1. Zn3Hg2S5 (space group Imm2, #44): r2SCANh, of the electrons alone, at long wavelengths birefringence Δn 0.020, refractive index 2.486
2. PtSnO4 (space group Cmmm), (010) surface: r2SCAN E_surf 1.29 J m-2
3. AlNiSi (space group F-43m, #216): r2SCAN smallest eigenvalue of the plasma frequency tensor 7.38 eV, ratio of the second-largest to the largest principal plasma energy 1, solar absorptance αs (flat surface) 34 %, daylight transmittance at a film thickness of 10 nm 67 %, −ε′/ε″ (633 nm) 0.68, reflectance (633 nm) 39 %
4. Mg2CrNb2O8 (space group P21/c): r2SCAN+U shear modulus of elasticity 57 GPa, modulus of elasticity in tension 147 GPa
5. Mo2As (space group P4/nmm, #129): r2SCAN density 9.39 g/cc, energy above the convex hull of competing phases 220 meV/atom, total DOS at the Fermi energy 0.28 per eV per atom
6. TlLiTe2 (space group I-42d, #122): r2SCAN volume 34.5 Å³/atom
7. SnSiSe4 (space group I-4, #82): TASK calculated energy gap 2.34 eV
8. AlSiPN4 (space group P2_1/m, #11): r2SCAN E_f -1.07 eV/atom